Simulation summary

ScHf₂NiCu₂Al₃ (space group No. 38), (010) surface plane, 22.3 Å thick film by MACE-MPA-0 (machine-learned potential) => surface energy γ 2.00 J m-2
AuSn₅P₄ (space group No. 139), (100) surface plane, 3.9 Å thick film by HSEsol (remark: doubtful: it includes the strain energy of another functional's geometry) => surface energy γ 0.50 J m-2
ZrCuGa (space group No. 187), (11-20) surface plane, 4.1 Å thick film by hybrid DFT (HSE06) (remark: doubtful: it includes the strain energy of another functional's geometry) => surface energy γ 1.81 J m-2
Cs3NaTe4 (space group Immm), (100) surface, 8.6 Å film by r²SCAN+D3(BJ) => surface energy γ 0.29 J m-2
ordered InP₀.₄As₀.₂Sb₀.₄ (space group No. 44), (100) surface plane, 4.4 Å thick film by DFT (PBEsol) => surface energy γ 0.44 J m-2
RhAs₂ (space group No. 14), (001) surface plane, 8.4 Å thick film by vdW-DF-cx (remark: doubtful: it includes the strain energy of another functional's geometry) => surface energy γ 1.38 J m-2
RhSn₄ (space group No. 125), (101) surface plane, 8.5 Å thick film by DFT-LDA (remark: doubtful: it includes the strain energy of another functional's geometry) => surface energy γ 0.85 J m-2
full-Heusler HfNi₂Sn (space group No. 225), (110) surface plane, 6.6 Å thick film by SevenNet-0 (machine-learned potential) => surface energy γ 0.94 J m-2
GdBiO₄ (space group No. 14), (001) surface plane, 3.9 Å thick film by DFT (PBEsol) => surface energy γ 0.97 J m-2
Ga4N2PAs (space group Cm), (010) surface, 3.5 Å film by hybrid DFT (HSE06) (remark: doubtful: it includes the strain energy of another functional's geometry) => surface energy γ 0.13 J m-2
AgAs₂ (space group No. 14), (001) surface plane, 15.4 Å thick film by sX-LDA (remark: doubtful: it includes the strain energy of another functional's geometry) => surface energy γ 0.95 J m-2
Mg₃IrAu₂ (space group No. 123), (110) surface plane, 6.6 Å thick film by PET-OMat-S (machine-learned potential) => surface energy γ 1.13 J m-2
CrN₂ (space group No. 187), (11-20) surface plane, 5.4 Å thick film by r²SCAN+rVV10 (remark: doubtful: it includes the strain energy of another functional's geometry) => surface energy γ 2.73 J m-2
Sr₄Mg₃ (space group No. 139), (101) surface plane, 8.1 Å thick film by hybrid DFT (HSE06) (remark: doubtful: it includes the strain energy of another functional's geometry) => surface energy γ 0.49 J m-2
CaMgCu₂P₂ (space group No. 164), (11-20) surface plane, 7.9 Å thick film by PET-OMAD-S (machine-learned potential) => surface energy γ 0.94 J m-2
Cu2InAlS2Se2 (space group C2), (100) surface, 13.8 Å film by DFT (r2SCAN) => surface energy γ 0.94 J m-2